{"compound": "interstitial O at the coincidence interface of Si-terminated CoSi2(111) with Ru(0001)", "system": "one solute atom per 0.86 nm², matched at 7:13 surface cells, rotated by 5.2°, Ru strained by 2% and 2%", "method": "r2SCAN meta-GGA", "remark": "this method missed its lab check; an idealized interface, with no sites tried inside the Ru; the conductor would break within itself first", "ΔW_sep per solute atom (Rice-Wang), solute on the CoSi₂ fracture surface, negative for embrittlement [eV]": -0.85, "change in ideal work of separation per unit area on solute segregation, solute remaining on the CoSi₂ surface [J m⁻²]": -0.16}
{"compound": "H solute atom in the Σ9 (221)/[11̄0] symmetric tilt GB of face-centred cubic Rh", "system": "one solute per 0.87 nm² of boundary area", "method": "RPBE", "remark": "only its sign in r2SCAN was checked against measurements", "Rice-Wang embrittlement energy per solute atom, signed negative for embrittlers and positive for cohesion enhancers, solute at its lowest-energy site on either fracture surface [eV]": -0.50}
{"compound": "B at the (112̄4)[11̄00] symmetric tilt grain boundary of hcp Ru", "system": "one solute per 0.65 nm² of boundary area", "method": "r2SCAN meta-GGA", "remark": "only its sign was checked against measurements; the host has moments that may be an artifact", "Rice-Wang embrittlement energy per solute atom, signed negative for embrittlers and positive for cohesion enhancers, solute at its lowest-energy site on either fracture surface [eV]": 0.36, "change in work of separation per area, solute in the most favourable surface site on either side of the fracture [J m⁻²]": 0.09}
{"compound": "Cu on the Ni sublattice at the Σ7 (321)[1̄11] symmetric tilt GB of CsCl-ordered NiAl", "system": "one solute per 0.92 nm² of boundary area", "method": "RPBE", "remark": "not checked against measurements", "Rice-Wang strengthening energy per solute atom (positive = strengthening, negative = embrittling), solute left at its as-cleaved site [eV]": 0.09}
{"compound": "F-segregated Mo(001)/TiN(001) coincidence interface", "system": "one impurity atom per 0.79 nm², near-coincidence match of 8:9 surface cells, in-plane rotation 45°, misfit accommodated by straining TiN -0.7% and -0.7%", "method": "r2SCAN meta-GGA", "remark": "this method missed its lab check; an idealized interface, with no sites tried inside the TiN", "ΔW_sep per solute atom (Rice-Wang), solute on the TiN fracture surface, negative for embrittlement [eV]": -1.75, "change in ideal work of separation per unit area on solute segregation, solute remaining on the TiN surface [J m⁻²]": -0.35}
{"compound": "Sn substituting for Al at the Σ5 (310)[001] symmetric tilt grain boundary in CsCl-type RuAl", "system": "one solute atom per 0.84 nm²", "method": "RPBE", "remark": "not checked against measurements", "Rice-Wang strengthening energy per solute atom (positive = strengthening, negative = embrittling), solute left at its as-cleaved site [eV]": -0.83}
{"compound": "interstitial O at the coincidence interface of RuAl(110) with Ti(0001)", "system": "one solute atom per 1.26 nm², matched at 10:18 surface cells, rotated by 5.3°, Ti strained by -2.2% and -4.2%", "method": "DFT (PBEsol)", "remark": "the same calculation in r2SCAN missed its lab check; an idealized interface, with no sites tried inside the Ti; a lower, rearranged form isn't counted; the conductor would break within itself first", "Rice-Wang change in work of separation per solute atom, solute on the Ti fracture surface (negative if embrittling) [eV]": -1.52}
{"compound": "P-doped Cu Σ5 (210)[001] symmetric tilt grain boundary (fcc)", "system": "one solute per 0.86 nm² of boundary area", "method": "r2SCAN meta-GGA", "remark": "only its sign was checked against measurements", "Rice-Wang strengthening energy per solute atom (positive = strengthening, negative = embrittling), solute left at its as-cleaved site [eV]": -0.63, "change in ideal work of separation per area, solute remaining where cleavage leaves it [J m⁻²]": -0.12}
{"compound": "Cu segregated to the coincidence interface between Mo(110) and Ru(0001)", "system": "Γ = 1/1.05 atoms/nm², 15:16 interface supercell, twisted by 24.7°, Ru lattice strained 3% and 0.9%", "method": "DFT (PBEsol)", "remark": "the same calculation in r2SCAN missed its lab check; an idealized interface, with no sites tried inside the Ru", "Rice-Wang change in work of separation per solute atom, solute on the Mo fracture surface (negative if embrittling) [eV]": -0.21}
{"compound": "O at the coincidence interface of Cu(111) with Ta-terminated WC-type TaN(0001)", "system": "one solute atom per 0.66 nm², matched at 4:3 surface cells, rotated by 30°, TaN strained by -0.6% and -0.6%", "method": "RPBE", "remark": "the same calculation in r2SCAN missed its lab check; an idealized interface, with no sites tried inside the TaN; the conductor would break within itself first", "ΔW_sep per solute atom (Rice-Wang), solute on the TaN fracture surface, negative for embrittlement [eV]": -2.83}
{"compound": "Sb in place of Si at the Σ3 (112)[11̄0] symmetric tilt boundary of CaF2-structure CoSi₂", "system": "one solute per 1.04 nm² of boundary area", "method": "r2SCAN meta-GGA", "remark": "not checked against measurements; the fracture surfaces are metastable", "Rice-Wang strengthening energy per solute atom (positive = strengthening, negative = embrittling), solute left at its as-cleaved site [eV]": -1.55, "change in ideal work of separation per area, solute remaining where cleavage leaves it [J m⁻²]": -0.24, "free-surface segregation energy ΔE_seg^FS in CoSi₂, relative to the solute on a substitutional bulk site, with the solute where cleavage leaves it (negative = segregation favored) [eV]": -2.23}
{"compound": "C segregated to the coincidence interface between Cu(111) and Al-terminated wurtzite AlN(0001)", "system": "one impurity atom per 0.72 nm², near-coincidence match of 13:9 surface cells, in-plane rotation 13.9°, misfit accommodated by straining AlN -2.2% and -2.2%", "method": "r2SCAN meta-GGA", "remark": "this method missed its lab check; an idealized interface, with no sites tried inside the AlN; the conductor would break within itself first", "Rice-Wang change in work of separation per solute atom, solute on the Cu fracture surface (negative if embrittling) [eV]": 0.45, "ΔW_sep per unit area, solute staying with the Cu slab on separation [J m⁻²]": 0.10}
{"compound": "interstitial N at the Σ5 (310)[001] symmetric tilt grain boundary in fluorite NiSi₂", "system": "one solute per 0.92 nm² of boundary area", "method": "DFT (PBEsol)", "remark": "not checked against measurements; the fracture surfaces are metastable; the cut leaves faces that lie above the crystal's plain ones", "Rice-Wang strengthening energy per solute atom (positive = strengthening, negative = embrittling), solute left at its as-cleaved site [eV]": 0.33}
{"compound": "P substituting for Al at the Σ3 (111)[1-10] symmetric tilt grain boundary in CsCl-type IrAl", "system": "one solute atom per 0.62 nm²", "method": "r2SCAN meta-GGA", "remark": "not checked against measurements; the fracture surfaces are metastable", "Rice-Wang embrittlement energy per solute atom, signed negative for embrittlers and positive for cohesion enhancers, solute at its lowest-energy site on either fracture surface [eV]": -1.95, "change in work of separation per area, solute in the most favourable surface site on either side of the fracture [J m⁻²]": -0.50, "free-surface segregation energy ΔE_seg^FS in IrAl, relative to the solute on a substitutional bulk site, for the most stable site on either fracture surface (negative = segregation favored) [eV]": -4.30}
{"compound": "P substituting for Si at the (113) twin boundary in C54 TiSi2", "system": "one solute atom per 0.72 nm², with a the shortest axis and c the longest", "method": "RPBE", "remark": "not checked against measurements; the fracture surfaces are metastable", "Rice-Wang strengthening energy per solute atom (positive = strengthening, negative = embrittling), solute left at its as-cleaved site [eV]": -0.45}
{"compound": "Ag at the Σ3 (111)[11̄0] symmetric tilt grain boundary of bcc Mo", "system": "one solute per 0.69 nm² of boundary area", "method": "DFT (PBEsol)", "remark": "only its sign in r2SCAN was checked against measurements", "Rice-Wang strengthening energy per solute atom (positive = strengthening, negative = embrittling), solute left at its as-cleaved site [eV]": -0.84}
{"compound": "Cl at the Σ9 (221)[1-10] symmetric tilt grain boundary in fcc Ir", "system": "one solute atom per 0.89 nm²", "method": "RPBE", "remark": "only its sign in r2SCAN was checked against measurements", "Rice-Wang embrittlement energy per solute atom, signed negative for embrittlers and positive for cohesion enhancers, solute at its lowest-energy site on either fracture surface [eV]": -4.84}
{"compound": "Ti on an Al site at the Σ5 (310)[001] symmetric tilt grain boundary of θ-phase CuAl₂", "system": "one solute per 0.91 nm² of boundary area", "method": "DFT (PBEsol)", "remark": "not checked against measurements", "Rice-Wang embrittlement energy per solute atom, signed negative for embrittlers and positive for cohesion enhancers, solute at its lowest-energy site on either fracture surface [eV]": 0.33}
{"compound": "Si at the Σ5 (210)[001] symmetric tilt grain boundary in bcc W", "system": "one solute atom per 0.90 nm²", "method": "r2SCAN meta-GGA", "remark": "only its sign was checked against measurements", "Rice-Wang strengthening energy per solute atom (positive = strengthening, negative = embrittling), solute left at its as-cleaved site [eV]": -0.51, "change in ideal work of separation per area, solute remaining where cleavage leaves it [J m⁻²]": -0.09}
{"compound": "P substituting for Ti at the coincidence interface of C54 TiSi2(001) with Si-terminated 3C-SiC(111)", "system": "one solute atom per 0.59 nm², matched at 3:7 surface cells, rotated by 10.7°, SiC strained by 1.6% and 1%, with a the shortest axis and c the longest", "method": "r2SCAN meta-GGA", "remark": "this method missed its lab check; an idealized interface, with no sites tried inside the SiC; the two sides sheared, so it depends on the coverage; includes a transfer of charge that parted faces wouldn't have", "ΔW_sep per solute atom (Rice-Wang), solute on the SiC fracture surface, negative for embrittlement [eV]": -2.11, "change in ideal work of separation per unit area on solute segregation, solute remaining on the SiC surface [J m⁻²]": -0.57}
{"compound": "Ti at the Mo(110)/bcc Ta(110) coincidence interface", "system": "Γ = 1/0.63 atoms/nm², 9:8 interface supercell, twisted by 19.5°, Ta lattice strained 1.1% and 1.1%", "method": "RPBE", "remark": "the same calculation in r2SCAN missed its lab check; an idealized interface, with no sites tried inside the Ta; an atom of the conductor has entered the other material", "Rice-Wang change in work of separation per solute atom, solute on the Ta fracture surface (negative if embrittling) [eV]": 1.22}
{"compound": "Al (fcc) sigma-7 (321)[1̄11] symmetric tilt grain boundary with Bi solute", "system": "one solute per 1.19 nm² of boundary area", "method": "r2SCAN meta-GGA", "remark": "only its sign was checked against measurements", "Rice-Wang embrittlement energy per solute atom, signed negative for embrittlers and positive for cohesion enhancers, solute at its lowest-energy site on either fracture surface [eV]": -1.34, "change in work of separation per area, solute in the most favourable surface site on either side of the fracture [J m⁻²]": -0.18}
{"compound": "O at the Mo/α-Al₂O₃ coincidence phase boundary, (110) plane of Mo against the Al-terminated (0001) plane of α-Al₂O₃", "system": "one impurity atom per 0.77 nm², near-coincidence match of 11:4 surface cells, in-plane rotation 7.1°, misfit accommodated by straining Al₂O₃ 2.4% and -3.9%", "method": "RPBE", "remark": "the same calculation in r2SCAN missed its lab check; an idealized interface, with no sites tried inside the Al2O3; the cell's two interfaces act on each other across the thin layer", "Rice-Wang change in work of separation per solute atom, solute on the Mo fracture surface (negative if embrittling) [eV]": 0.16}
{"compound": "F at the coincidence interface of Ir(111) with Si-terminated 3C-SiC(111)", "system": "one solute atom per 0.77 nm², matched at 4:3 surface cells, rotated by 30°, SiC strained by 1.9% and 1.9%", "method": "DFT (PBEsol)", "remark": "the same calculation in r2SCAN missed its lab check; an idealized interface, with no sites tried inside the SiC; the conductor would break within itself first", "Rice-Wang change in work of separation per solute atom, solute on the Ir fracture surface (negative if embrittling) [eV]": -2.11}